[HSE06 on r2SCAN+rVV10 geometries] rutile TiO2 with 1 Ga for Ti and 1 interstitial H in 16 formula units, lowest arrangement found, stress-free, space group P1 (remark: not checked against measurements; the rutile cell can't hold a distortion that may lower it): calculated E_g = 3.50 eV
[HSE06 on r2SCAN+rVV10 geometries] perovskite SrTiO3 with 2 Sr replaced by Ca in a supercell of 8 formula units, one quasi-random cell, stress-free, space group Pmm2 (remark: not checked against measurements): calculated E_g = 3.62 eV
[optB86b-vdW] AbA BaB AbA stacked MoSe2/MoSe2/WSe2 heterostructure with WSe2 on top, stacking order: bottom → top, anions: uppercase, in-plane lattices: strained to match (remark: not checked against measurements): calculated E_g = 1.04 eV
[HSE06 on r2SCAN+rVV10 geometries] antipolar orthorhombic (Pbca) ZrO2 with Ti on 6.25% of the cation sites, clamped to the polar phase's (111) plane at +3% biaxial strain, in its own lowest orientation, one quasi-random Zr30Ti2O64 cell (remark: not checked against measurements): calculated E_g (counting any defect levels) = 4.47 eV
[r2SCAN+rVV10] 2L HfS2 with antiparallel AbC-AcB stacking order, stacking listed bottom to top, anions in uppercase (remark: not checked against measurements): calculated E_g = 1.56 eV
[DFT (PBEsol)] magnesium-doped ZnO, hexagonal BN-like polymorph with planarity enforced, 33.3% cation-site doping, pinned to the wurtzite polymorph's (0001) surface mesh, biaxial in-plane strain of +1%, cation disorder from a single Zn32Mg16O48 SQS (remark: the same calculation in HSE06 missed its lab check): calculated E_g (counting any defect levels) = 1.82 eV
[HSE06 on r2SCAN+rVV10 geometries] antipolar orthorhombic (Pbca) HfO2 with B on 12.5% of the cation sites and compensating vacancies on 3.12% of the O sites, stress-free, one quasi-random Hf28B4O62 cell (remark: not checked against measurements): calculated E_g (counting any defect levels) = 5.58 eV
[rev-vdW-DF2] a parallel bilayer of BN in Ab Bc stacking, at +2% biaxial strain, sites lettered from the bottom, anions in capitals (remark: not checked against measurements): calculated E_g = 4.33 eV
[HSE06 on r2SCAN+rVV10 geometries] perovskite BaTiO3 with 4 Ti replaced by Hf in a supercell of 8 formula units, one quasi-random cell, stress-free, space group Cc (remark: not checked against measurements): calculated E_g = 4.18 eV
[DFT (PBEsol)] an SnS-type monolayer of SnS, at -1% biaxial strain, relaxed from a polar start (remark: not checked against measurements): calculated E_g = 1.23 eV
[HSE06 on r2SCAN+rVV10 geometries] tetragonal (P42/nmc) Hf0.5Zr0.5O2 with Ca on 6.25% of the cation sites and compensating vacancies on 3.12% of the O sites, clamped to the polar phase's (111) plane at -2% biaxial strain, in its own lowest orientation, one quasi-random Hf15Zr15Ca2O62 cell (remark: not checked against measurements; the tetragonal cell is distorted, and is tetragonal only on average): calculated E_g (counting any defect levels) = 5.40 eV
[HSE06 on r2SCAN+rVV10 geometries] CaHfO3 (perovskite), (001) film, biaxial ε_∥ = 0%, SG Pnma (remark: not checked against measurements; functionals give different space groups): calculated E_g = 6.17 eV
[HSE06 on r2SCAN+rVV10 geometries] monoclinic (P21/c) HfO2 with Si on 6.25% of the cation sites, clamped to the polar phase's (001) plane at +2% biaxial strain, in its own lowest orientation, one quasi-random Hf30Si2O64 cell (remark: not checked against measurements): calculated E_g (counting any defect levels) = 5.90 eV
[HSE06 on r2SCAN+rVV10 geometries] Ruddlesden-Popper Sr3Ti2O7 with 2 La for Sr and 2 Na for Sr in 2 formula units, lowest arrangement found, stress-free, space group Cc (remark: not checked against measurements): calculated E_g = 3.87 eV
[HSE06 on r2SCAN+rVV10 geometries] antipolar orthorhombic Pbca ZrO2 with a gadolinium cation fraction of 6.25% and a compensating oxygen-vacancy concentration of 1.56% of O sites, no applied stress, one SQS realization with cell contents Zr30Gd2O63 (remark: not checked against measurements; 4f levels left out): calculated E_g (counting any defect levels) = 4.92 eV
[HSE06 on r2SCAN+rVV10 geometries] the 180° domain wall on (10-10) in wurtzite CdS, the zigzag inversion boundary IDB*, at -3% biaxial strain across the polar axis (remark: not checked against measurements; small changes of the gap are unreliable): calculated E_g (of a single domain, on the supercell's k-mesh) = 2.11 eV, calculated E_g (with the walls, on the supercell's k-mesh) = 2.14 eV, valence band edge relative to the single-domain value = 0.02 eV, conduction band edge relative to a single domain's = 0.05 eV